First-principles data

| compound | space group | system | functional | lowest E$_{f}$(Br_Se + Se_Br) [eV] |
|---|---|---|---|---|
| VLi$_{6}$Se$_{4}$Br$_{3}$ | No. 146 | elements: Br and Se | DFT-r2SCAN | 1.66 |